First-principles data

crystal & system & functional & remark & result \\
\hline
amorphous InZnO_x (In/Zn = 1/1) & In atom (bonded to 6 O; 3.68 Å from the defect) at interstitial H (charge -1; as H on metal; nearest metals Zn at 1.7 Å, In at 1.9 Å, Zn at 2.5 Å, Zn at 3.2 Å and In at 3.3 Å) & r2SCAN & not checked against measurements; a learned potential made the glass; usually not the lowest form at this charge; without the cell's charged background, about 0.2 eV higher per unit of positive charge; with the core hole its sign may differ & initial-state In 1s core-level binding energy shift relative to the In average in the defect-free film -0.03 eV; initial-state indium 1s core-electron binding energy minus that of the same atom without the defect -0.48 eV \\
2-atom Rh cluster on bare NiSi(010), in the setting Pnma, whose b is the shortest axis & putative global minimum, including any reaction with the surface & r²SCAN+rVV10 & this method missed its lab check; may include a change of the surface itself; it reacts with the surface, and a lower structure may well be missing; the thin slab distorts; the surface is metastable, as it has a lower form & −E_form per atom of the adsorbed cluster, relative to isolated adatoms (positive = stable) -0.05 eV; E/atom above the bulk metal -1.01 eV; mean adsorption energy per atom relative to free atoms (positive = exothermic) 6.80 eV \\
clean Ta(110) single-crystal surface & ordered monolayer of the carboxylic acid C13H26O2 (R-COOH → RCOO* + ½ H2, R = dodecyl) & BEEF-vdW on rev-vdW-DF2 geometries & this kind of calculation missed its lab check; at one density or more, a carboxylate has bent over, and binds through its carbon too & coverage Γ of lowest E per molecule (tested at 3.72, 4.35 and 5.21) 3.72 molecules/nm² \\
reaction MoCpN* → MoN* + (Cp)* on Mo/N-terminated β-Mo2N(001) & - & harmonic transition-state theory on rev-vdW-DF2 & this method missed its lab check on barriers; DFT didn't follow the whole path & log10 kf(200 °C) in s⁻¹ 3.0; log10 kf(300 °C) in s⁻¹ 4.6; log10 kf(400 °C) in s⁻¹ 5.8; log10 of the backward rate constant in site⁻¹ s⁻¹ at 300 °C and unit coverages 10.0 \\
sinoite (disilicon dinitride oxide) & Si-site P, charge -2, spin 1/2, about C1 symmetry, nucleus: Si with 3 N at 1.63 to 1.78 Å and 1 O at 1.66 Å, 3.94 Å from the atom with the most spin & PBEsol on HSE06 geometries & this charge is never the stable one; the isotropic part lacks core polarization & Si-29 contact hyperfine constant -6.94 MHz; anisotropic ²⁹Si hyperfine constant b (A∥ = a + 2b) -1.56 MHz \\
Sc in place of one Ru atom 2.1 Å below the Ru(0001) surface & - & rev-vdW-DF2 & this method missed its lab check on pure metals & Sc_Ru defect formation energy with chemical potentials from solid Sc and solid Ru -0.60 eV; energy of the impurity at this site relative to the same kind of site 4.2 Å deep (negative means more stable here) -0.40 eV \\
single Li atom on S-deficient freestanding monolayer 1T-SnS2, one S atom removed from the top surface & - & RPBE on r²SCAN+rVV10 geometries & the same calculation in r2SCAN+rVV10 missed its lab check & depth of the deepest binding site below the free-atom energy (positive if bound) 2.93 eV; energy at the top of the pass-through barrier, relative to the atom far from the sheet -1.17 eV; energy change from an adatom on the pristine sheet to the most stable site -0.43 eV; energy of the penetration transition state referenced to the adatom on the pristine sheet 1.32 eV \\
clean p(2×2)-reconstructed Si(100) surface with asymmetric dimers & band of the antisymmetric C-H stretch of CH3 bonded to N (the lower in wavenumber of 2 such; 2 modes per cell) at the reacting site after the step SiMe3(NMe2) → SiMe3* + NMe2*, 1.2 nm² supercell & r²SCAN+rVV10 & the product may have lower forms & average length of the stretching bonds 1.099 Å; Cartesian IFC between the bonded atoms in the bond direction 28.0 eV/Å² \\